DD-r2SCANH predicts that Li3RhH6 (C2/m) has a calculated direct band gap of 5.546 eV.

HSE06 gives PtGeO (Pca21) a calculated direct band gap of 2.083 eV.

HSE06 gives CuIn2NaSe4 (I-42m) (same cell size and shape as AgCuIn2Se4) a calculated direct band gap of 1.159 eV.

DD-PBE0 predicts that cubic Br6K2Te (-2% [001] uniaxial strain) has a calculated direct band gap of 3.678 eV.

DD-RSH-CAM gives B8P6SbAs (Amm2) (-3.6% uniaxial strain along [001]) a calculated direct band gap of 1.344 eV.

r2SCAN50 predicts that O10Sn3Sr4 (I4/mmm) ((100) in-plane biaxial strain of +2.4%, no out-of-plane cell relaxation) has a calculated direct band gap of 6.855 eV.

DSH gives C8H8I4 (P2_1/c) (+2% [010] uniaxial strain) a calculated direct band gap of 4.653 eV.

r2SCAN+D3(BJ)-ATM predicts that CH8AsN3O4 (P2_1/c) (under 8 GPa) has a calculated direct band gap of 4.630 eV.

HSE06+D3 predicts that AlBrI2 (P-1) (under 4 GPa) has a calculated direct band gap of 3.645 eV.

LDA predicts that ordered Cd0.75Hg0.25S0.5Se0.5 (R3m) ((11-20) in-plane biaxial strain of +1.6%, no out-of-plane cell relaxation) (remark: doubtful: the gap is so narrow that the bands may be crossed or inverted) has a calculated direct band gap of 0.054 eV.

N12-SX predicts that Ca3F2Sn (Cmcm) (under 0.5 GPa) has a calculated direct band gap of 1.357 eV.

PBEsol gives AsBiLi6 (P-6m2) a calculated direct band gap of 1.009 eV.

HSE06+D3(BJ) gives W3S2Se2Te2 (P3m1) (-3% biaxial strain in the (0001) plane, other dimensions held) a calculated direct band gap of 1.162 eV, an E_strained − E_unstrained of 33.25 meV per atom and a half-trace of the in-plane stress tensor (compression negative) of -9.417 GPa.

PBEsol predicts that NiAs-type BaO (P63/mmc) (-2% biaxial strain in the (10-10) plane) has a calculated direct band gap of 2.293 eV. Experimentally, unstrained BaO (NaCl type, Fm-3m) has a smallest direct gap of 3.98 eV (single crystal, 2 K, direct gap at X point).

r2SCAN predicts that K2Na2PoTe (P4/nmm) has a calculated direct band gap of 2.046 eV.

LDA predicts that C4H9NO2Se (P-1) (under 1.5 GPa) has a calculated direct band gap of 3.616 eV.